rev-vdW-DF2 gives monoclinic ordered Sn$_{0.5}$Ge$_{0.5}$S$_{0.5}$Te$_{0.5}$ (space group Pm, No. 6) (uniaxial strain ε = +1.5% along [010]) a hole mass (harmonic mean over directions) of 0.216 m_e, an energy relative to the unstrained cell of 0.851 meV/atom and a uniaxial stress, positive in tension of 0.714 GPa.
r2SCAN meta-GGA gives tetragonal GdNiBi$_{2}$ (space group P4/nmm, No. 129) a density of states within about 0.2 eV of the Fermi level of 0.602 states/eV per atom, a spin polarisation near the Fermi level of -9.53 % and a largest spin moment on one atom of 6.813 μB.
DFT (PBEsol) gives tetragonal Ni$_{2}$AuZn (space group P4/mmm, No. 123) (pressurized to 5 GPa) a magnetic moment of 0.12 μB per atom.
r2SCAN meta-GGA predicts that orthorhombic Ir$_{5}$Ga$_{3}$ (space group Cmmm, No. 65) (in the Co$_{5}$Ga$_{3}$ lattice) has a mean distance to the nearest neighbour of 2.440 Å and a mean distance from the Ir site to its first shell of neighbours of 2.587 Å.
HISS predicts that rhombohedral RuAuF$_{6}$ (space group R-3m, No. 166) has a calculated band gap of 2.61 eV.
DFT (PBEsol) predicts that tetragonal Sr$_{2}$RhCdN (space group P4/mmm, No. 123) (uniaxial strain ε = +2% along [001]) has a density of states within about 0.2 eV of the Fermi level of 0.408 states/eV per atom, an energy relative to the unstrained cell of 6.124 meV/atom and a uniaxial stress, positive in tension of 4.418 GPa.
DFT (PBEsol) gives monoclinic ordered AlP$_{0.25}$As$_{0.25}$Sb$_{0.5}$ (space group Cm, No. 8) (+3% strain along [001], no Poisson relaxation) (remark: doubtful) a hole mass (harmonic mean over directions) of 0.205 m_e.
PBEsol+DMFT gives L12 Fe$_{3}$Ge (+3% biaxial strain parallel to (001), zero out-of-plane strain) a largest lasting moment of a d shell in the paramagnet of 2.074 μB and a largest instantaneous moment of a d shell of 2.478 μB.
sX-LDA gives rhombohedral PrAlH$_{6}$ (space group R-3m, No. 166) a magnetic moment of 0.25 μB per atom.
DFT-LDA predicts that CsCN (space group R3m) has an electron effective mass of 0.65 electron masses.
MS-PBEl predicts that hexagonal SrAg$_{3}$Al$_{2}$ (space group P6/mmm, No. 191) has a density of states within about 0.2 eV of the Fermi level of 0.481 states/eV per atom.
PBEsol+DMFT gives tetragonal Fe$_{5}$Si$_{7}$ (space group I4mm, No. 107) a largest lasting moment of a d shell in the paramagnet of 0.347 μB, a largest instantaneous moment of a d shell of 1.665 μB and a mass enhancement of the quasiparticles of 1.452.
PET-OMAD-S (machine-learned potential) predicts that TaCu2Al5 (space group I4/mmm) (at 6 GPa) has a bulk modulus of 148 GPa.
r2SCAN+D3(BJ)-ATM predicts that C4H20Cl6Ir2O6 (space group P-1) (-1.6% biaxial strain in the (001) plane) has an energy relative to the unstrained cell of 0.528 meV/atom and a mean in-plane stress, positive in tension of -0.485 GPa.
r2SCAN meta-GGA predicts that tetragonal Hf$_{8}$Zn (space group I4/mmm, No. 139) (pressurized to 1 GPa) has a volume of 21.1 Å³ per atom.
DFT (PBEsol) gives tetragonal La$_{2}$Ni$_{3}$MnGe$_{4}$ (space group P-4m2, No. 115) a lowest optical phonon at the zone centre (negative if imaginary) of 76.91 cm⁻¹.
DFT-LDA predicts that monoclinic CaCoF$_{5}$ (space group C2/m, No. 12) has a largest spin moment on one atom of 2.998 μB.
DFT (PBEsol) gives rhombohedral ordered Na$_{0.5}$Li$_{0.5}$PbCl$_{3}$ (space group R3, No. 146) a volume of 26.1 Å³ per atom.
HSEsol predicts that Ga4Al3In3P4Sb6 (space group Cm) has a calculated smallest direct gap of 0.575 eV.
PBEsol+DMFT predicts that tetragonal LiMnBi (space group P4/nmm, No. 129) (remark: not the ground state) has a largest lasting moment of a d shell in the paramagnet of 3.879 μB and a largest instantaneous moment of a d shell of 3.964 μB.
HSE06 hybrid DFT gives trigonal ordered Ga$_{0.25}$Al$_{0.75}$P$_{0.75}$As$_{0.25}$ (space group P3m1, No. 156) a lattice constant a of 3.893 Å, a lattice constant c of 12.80 Å, a density of 3.148 g/cm³ and a mean distance to the nearest neighbour of 2.381 Å.
DFT-LDA predicts that orthorhombic C$_{2}$Cl$_{4}$N$_{3}$P (space group Cmcm, No. 63) (pressurized to 0.5 GPa) has a calculated band gap of 3.04 eV.
vdW-DF-cx predicts that tetragonal CsRb$_{2}$AsO$_{4}$ (space group I-42m, No. 121) (remark: doubtful) has a hole mass (harmonic mean over directions) of 3.485 m_e.
DFT (PBEsol) predicts that monoclinic Cd$_{5}$HgS$_{3}$Te$_{3}$ (space group Cm, No. 8) has a formation energy of -0.43 eV per atom.
DFT (PBEsol) predicts that triclinic Na$_{4}$Li$_{4}$HfSnO$_{8}$ (space group P-1, No. 2) has a calculated smallest direct gap of 2.546 eV.
MACE-MPA-0 (machine-learned potential) gives orthorhombic Sc$_{2}$CoGa$_{2}$ (space group Amm2, No. 38) a bulk modulus of 82 GPa.
DFT-LDA gives rhombohedral NiSbSn (space group R-3m, No. 166) a volume of 19.8 Å³ per atom.
rVV10 predicts that C6H12N2S4 (space group P-1) (at 1 GPa) has a calculated smallest direct gap of 0.502 eV.
rVV10 predicts that C14F8S2 (space group P21/c) (remark: doubtful) has a hole mass (harmonic mean over directions) of 8.674 m_e.
r2SCAN meta-GGA gives CaCo2Ge2 (space group I4/mmm) a formation energy of -0.41 eV per atom.
TM predicts that trigonal Ba$_{2}$Cu$_{6}$In (space group P-3m1, No. 164) has a formation energy of 0.14 eV per atom.
r2SCAN meta-GGA gives monoclinic BiTaO$_{4}$ (space group P2/c, No. 13) (remark: doubtful) an electron effective mass of 1.60 electron masses.